Relaxed structures from a DFT study of an N vacancy near the interface of SiO2 on the polar faces of Al0.25Ga0.75N

They can include metastable forms and reference structures, such as a clean host or a free molecule. Learned potentials proposed many of the starting structures, and made any amorphous part.

A reaction's end (Al20Ga59H7N74O73Si33, charge +2), relaxed in HSE06:
266
Lattice="11.4786 0 0 -0.4415 11.4701 0 0.8757 -0.6175 24.9292" pbc="T T T"
N 2.295 8.832 0.445
N 8.495 7.168 0.485
N 4.623 11.066 0.591
N 9.402 4.153 0.694
N 3.291 5.713 0.723
N 0.16 6.441 0.707
N 5.419 7.928 0.698
N 6.241 4.886 0.75
N 10.751 9.555 0.848
N 1.878 0.412 0.873
N 10.372 1.132 0.935
N 7.224 1.899 0.888
N 1.035 3.392 0.853
N 7.782 10.32 0.863
N 4.135 2.699 0.957
Ga 8.03 5.403 1.236
Ga 1.917 7.028 1.249
Ga 10.293 7.705 1.219
Ga 4.079 9.303 1.158
Ga 6.791 0.078 1.329
Ga 3.737 0.854 1.265
Ga 11.155 4.696 1.327
Al 5.016 6.159 1.35
Ga 7.231 8.505 1.274
Al 1.047 10.062 1.258
Al 0.591 1.654 1.447
Ga 9.017 2.39 1.399
Ga 2.784 3.973 1.418
Al 9.492 10.855 1.423
Ga 5.91 3.169 1.496
N 8.039 5.452 3.242
N 10.275 7.719 3.211
N 7.164 8.483 3.241
N 4.092 9.239 3.205
N 1.098 9.985 3.192
N 6.765 0.082 3.329
N 3.716 0.868 3.278
N 0.629 1.647 3.318
N 11.174 4.69 3.282
N 5.006 6.215 3.27
N 1.975 7.014 3.255
N 9.448 10.796 3.309
N 8.977 2.405 3.352
N 5.914 3.208 3.419
N 2.812 4.002 3.364
Al 5.414 7.982 3.729
Ga 10.784 9.496 3.845
Ga 4.546 11.035 3.824
Ga 1.939 0.325 3.855
Ga 10.331 1.127 3.913
Ga 4.125 2.665 3.93
Ga 1.031 3.438 3.932
Ga 9.399 4.212 3.911
Al 6.33 4.979 3.898
Al 3.261 5.753 3.886
Ga 0.165 6.48 3.858
Ga 8.52 7.22 3.877
Al 2.366 8.761 3.858
Ga 7.679 10.268 3.881
Ga 7.219 1.882 3.951
H 5.809 9.212 5.408
N 5.451 8.279 5.684
N 1.955 0.332 5.809
N 6.342 4.988 5.809
N 3.261 5.775 5.807
N 0.198 6.448 5.841
N 8.547 7.237 5.845
N 2.376 8.74 5.799
N 10.775 9.509 5.802
N 10.336 1.114 5.856
N 7.216 1.853 5.894
N 4.135 2.635 5.877
N 1.007 3.446 5.869
N 9.455 4.221 5.865
N 7.62 10.296 5.871
Al 1.919 6.976 6.424
Ga 9.468 10.791 6.448
Al 6.917 0.148 6.539
Ga 3.717 0.819 6.455
Ga 0.635 1.626 6.471
Ga 9.024 2.416 6.457
Ga 5.912 3.172 6.488
Ga 2.778 3.937 6.455
Al 11.197 4.699 6.452
Ga 8.109 5.459 6.527
Ga 10.336 7.739 6.466
Al 4.017 9.236 6.509
Ga 1.035 10.044 6.464
Ga 4.986 6.067 6.58
Ga 7.317 8.492 6.589
N 11.198 4.671 8.333
N 1.942 6.968 8.315
N 6.77 0.108 8.383
N 3.694 0.88 8.405
N 0.667 1.577 8.408
N 8.99 2.384 8.369
N 5.88 3.238 8.431
N 2.826 3.926 8.381
N 10.29 7.776 8.41
N 4.176 9.243 8.363
N 1.073 10.098 8.421
N 9.448 10.767 8.377
N 8.048 5.448 8.471
N 5.069 6.258 8.492
N 7.151 8.48 8.492
Al 4.13 2.68 8.937
Ga 10.326 1.101 8.981
Ga 7.227 1.932 9.043
Ga 1.04 3.39 9.042
Ga 9.436 4.164 9.024
Ga 0.131 6.464 8.955
Ga 2.362 8.758 8.952
Ga 7.688 10.288 9.039
Al 1.971 0.371 9.059
Ga 3.26 5.689 9.056
Ga 8.546 7.228 9.14
Ga 10.787 9.543 9.105
Ga 4.566 11.058 9.052
Al 6.345 4.95 9.159
Al 5.432 8.02 9.175
N 4.1 2.727 10.764
N 10.311 1.116 10.872
N 9.444 4.106 10.924
N 0.168 6.492 10.869
N 2.368 8.686 10.868
N 7.712 10.298 10.933
N 2.017 0.395 10.999
N 7.264 1.921 10.975
N 1 3.31 10.978
N 3.21 5.729 11.015
N 4.544 11.028 11.014
N 6.323 4.936 11.097
N 8.548 7.245 11.062
N 5.35 8.084 11.137
N 10.844 9.589 11.091
Al 1.88 6.955 11.23
Ga 6.809 0.118 11.533
Ga 3.824 1.016 11.542
Ga 11.205 4.672 11.534
Al 0.56 1.536 11.559
Al 9.04 2.371 11.557
Ga 5.824 3.084 11.588
Ga 2.757 3.888 11.648
Ga 1.195 10.066 11.617
Ga 9.451 10.841 11.592
Ga 8.174 5.405 11.677
Ga 7.23 8.546 11.699
Al 3.948 9.344 11.673
Ga 4.98 6.218 11.814
Ga 10.348 7.745 11.763
O 5.05 1.972 13.019
O 2.669 9.764 13.104
O 11.717 0.907 13.156
O 9.34 2.125 13.237
H 2.823 3.779 13.168
O 6.943 -0.062 13.294
O 11.392 5.157 13.258
H 10.562 7.861 13.279
O 8.71 5.235 13.376
O 7.521 8.923 13.457
O 4.979 6.039 13.624
O 9.084 11.036 13.712
Si 10.313 1.073 13.958
Si 7.493 10.412 14.051
Si 10.092 5.229 14.2
Si 5.188 2.269 14.644
O 3.259 7.692 14.569
Si 2.997 9.273 14.686
O 6.37 3.4 14.753
O 4.392 10.027 14.904
Si 4.122 6.358 14.957
O 3.716 2.721 15.127
O 10.17 3.983 15.21
O 2.983 5.226 15.22
O 10.089 6.542 15.174
O 5.584 1.004 15.542
O 10.647 1.445 15.483
O 6.909 10.482 15.563
O 1.153 3.228 15.686
Si 2.68 3.751 15.821
O 1.885 9.531 15.821
O 7.741 5.587 15.868
Si 5.357 10.911 15.858
Si 11.07 2.941 16.017
Si 7.107 4.077 16.05
O 5.015 6.593 16.322
Si 8.935 6.659 16.284
O 8.637 8.257 16.516
O 10.922 9.635 16.642
O 8.122 3.018 16.723
O 5.901 4.281 17.112
Si 0.964 9.378 17.168
Si 9.475 9.379 17.35
O 4.861 10.573 17.344
O 2.971 3.795 17.383
O 10.604 3.044 17.572
Si 5.568 5.77 17.649
O 8.621 10.733 17.621
O 9.445 6.161 17.736
O 1.08 7.921 17.911
Si 9.046 2.961 18.066
O 1.426 10.523 18.238
O 6.902 6.275 18.472
Si 3.124 4.607 18.748
O 4.374 5.64 18.717
O 9.88 8.905 18.849
Si 8.469 0.027 18.945
O 8.846 1.581 18.855
Si 8.405 5.767 18.913
Si 4.927 11 18.903
O 1.816 5.528 18.988
O 4.501 0.884 19.137
O 8.555 4.156 19.059
O 6.901 -0.113 19.155
Si 1.372 7.053 19.275
Si 1.681 -0.381 19.759
O 3.398 3.424 19.801
O 4.444 9.714 19.785
O 2.099 1.168 19.958
O 2.59 7.8 20.028
Si 3.579 1.848 20.073
Si 9.949 9.838 20.18
O 11.194 10.853 20.198
O 8.884 6.485 20.276
O 11.56 6.89 20.264
O 8.663 10.791 20.26
Si 3.26 9.099 20.705
O 2.147 10.263 20.811
Si 10.164 7.124 21.032
O 10.01 8.712 21.322
O 4.307 1.893 21.518
O 5.797 -0.234 22.078
O 3.635 8.666 22.24
O 10.088 6.46 22.549
Si 5.234 1.168 22.59
O 5.361 4.204 23.232
O 6.139 8.641 23.19
O 11.479 4.274 23.299
O 1.551 7.309 23.258
O 6.42 1.942 23.392
O 10.188 1.912 23.405
O 8.782 4.113 23.406
O 2.757 4.697 23.355
O 7.394 6.252 23.404
O 1.55 0.881 23.522
Si 2.694 8.377 23.536
Ga 6.032 10.386 23.493
O 8.212 -0.559 23.607
O 4.674 6.615 23.556
O 8.719 8.322 23.601
Ga 7.021 3.712 23.707
Ga 1.193 5.568 23.663
Si 8.955 6.733 23.664
O 1.997 9.855 23.7
O 10.345 10.337 23.66
O 4.139 0.632 23.751
Si 10.209 3.459 23.799
Si 4.206 5.077 23.84
Si 6.149 7.231 23.837
Ga 11.281 0.589 23.867
Si 2.717 -0.061 24.035
Si 8.869 9.849 24.013
H 8.063 1.252 24.792
H 1.94 2.756 24.758
H 11.57 9.037 24.758
H 5.119 2.128 24.873
